DFT results

Ru2RhAl3 (space group Cmmm)
functional: SevenNet-l3i5 (machine-learned potential)
average volume per atom: 13 A^3/atom

YAuZn2Ga (space group I-4m2, No. 119)
functional: PBEsol
remark: without LO-TO splitting
highest Γ-point phonon frequency: 264 cm-1

BaCuP (space group P6_3/mmc, No. 194)
functional: PBEsol
DOS near EF (about ±0.2 eV): 0.180 states/eV per atom
Hill shear modulus: 40.01 GPa
Young's modulus E in the Hill approximation: 100.0 GPa
elastic tensor component C11: 125.1 GPa
elastic tensor component C12: 34.23 GPa
elastic tensor component C13: 44.20 GPa

VPd2Zn (space group P4/mmm), on the lattice of VPd2Au
functional: mBEEF
DOS near EF (about ±0.2 eV): 0.595 states/eV per atom
mean Fermi velocity ⟨vF⟩: 4.377 10⁵ m/s

LaTlOSe2 (space group Aem2)
functional: PBEsol
ρ: 7.460 g/cm^3
nearest-neighbor distance averaged over all atoms: 2.521 Å
a-axis lattice constant: 13.36 Å
length of lattice vector b: 5.872 Å
c: 5.872 Å
average of the 6 shortest interatomic distances from the Tl site: 2.839 Å

W3TeSe8 (space group R-3m)
functional: r2SCAN+SOC
remark: doubtful: it includes the strain energy of another functional's geometry
enthalpy of mixing ΔH_mix from the R-3m end members TeSe2 and WSe2: 163.5 meV atom⁻¹

YZrN2 (space group R-3m, No. 166)
functional: r2SCAN
average volume per atom: 13 A^3/atom

SrCaSb4 (space group P-1, No. 2), -1% (001) biaxial strain
functional: r2SCAN+rVV10
DOS near EF (about ±0.4 eV): 0.247 states/eV per atom
strain energy: 1.548 meV atom⁻¹
average in-plane normal stress (+ tensile, − compressive): -0.893 GPa